Crystal	Symmetry	System	Functional	Remark	Surface energy [J/m2]
SnAsN3	P21	(11-2) surface	r²SCAN	perhaps lowered by a distortion	0.95
SmGd3Al4O12 (12-1) surface	Pm	-	r²SCAN	-	1.61
Y3U2Ru4 (20-1) surface	C2/m	-	r²SCAN	-	1.33
Hf2Si	I4/mcm	(110) surface	r²SCAN	-	2.66
Pd2Te (111) surface	Cmc2_1	-	r²SCAN	-	0.43
ordered Mg0.5Cd0.5O (120) surface	Pna2_1	-	r²SCAN	-	1.18
GaNb3O9 (210) surface	Pmc2_1	-	r²SCAN	-	0.82
Li5Ga6 (001) surface	Cmmm	-	r²SCAN	-	0.59
BiNiTe (110) surface	Pmn2_1	no spin	PBEsol	-	0.53
Cu2InS3 (110) surface	Cc	-	r2SCAN+rVV10	-	0.72
GdFeO3-type TmVO3 (100) surface	-	-	r²SCAN	-	1.59
Cs2IrOCl5 (011) surface	Cmcm	-	r²SCAN	-	0.11
Ca3CdTe4 (110) surface	P-43m	-	r2SCAN+rVV10	-	0.43
MgSnO3	Pnma	(010) surface	r²SCAN	-	1.37
Ga4AsP3	Amm2	(010) surface	r2SCAN+rVV10	-	1.00
Cr2GaC (10-11) surface	P6_3/mmc	-	r²SCAN	-	2.00